First-principles data

InAs (Pa-3), (001) facet, 7.4 Å film
functional: PBEsol
remark: doubtful: the cells may differ in a second way, such as a distortion that only some of them made, so their differences needn't come from the stated change
surface energy: 0.33 J/m²
experiment: InAs (F-43m): surface energy = 0.43 J/m² (single crystal, (110) face, indentation)

ordered HfTa1.5Nb0.5N3 (P-6m2), W(Nb) center, 1 in 4
functional: PBEsol
lattice constant a: 2.986 Å
lattice constant c: 16.63 Å
mean distance from the doped site to its 6 nearest neighbours: 2.151 Å
change in volume per atom: -0.258 %

Mg2CdSnZn4O8 (P1)
functional: PBEsol
remark: doubtful
mean electron mass: 0.70 electron masses

Cs2MnHgF6 (Fm-3m)
functional: PBE
net moment: 0.30 μB per atom